DFT results

crystal	case	functional	result
gaseous GaCpMe	name: (cyclopentadienyl)(methyl)gallium	ωB97M-V//ωB97X-D3(BJ)	Ga 4s contribution to the orbital from which the electron is removed in vertical ionisation 38 %; C 2p contribution to the orbital from which the electron is removed in vertical ionisation 31 %; Ga 4p contribution to the orbital from which the electron is removed in vertical ionisation 20 %; proportion of the orbital losing an electron on vertical ionization that is not described by the free atoms' occupied shells 5 %; √⟨r²⟩ of the orbital emptied upon vertical ionization 2.0 Å
gaseous Ga(NMe2)2	name: bis(dimethylamido)gallium	ωB97M-V//ωB97X-D3(BJ)	Ga 4s contribution to the orbital from which the electron is removed in vertical ionisation 36 %; Ga 4p contribution to the orbital from which the electron is removed in vertical ionisation 30 %; N 2p contribution to the orbital from which the electron is removed in vertical ionisation 18 %; C 2p contribution to the orbital from which the electron is removed in vertical ionisation 4 %; proportion of the orbital losing an electron on vertical ionization that is not described by the free atoms' occupied shells 5 %; √⟨r²⟩ of the orbital emptied upon vertical ionization 1.8 Å